* [PtCl(OH)3]2− in water, square planar, singlet: B3LYP-D4/C-PCM with no outer waters d(Pt–Cl) 2.369 angstrom, minimum platinum–oxygen bond length to an OH ligand 2.036 angstrom, maximum Pt–O bond length to a hydroxide ligand 2.050 angstrom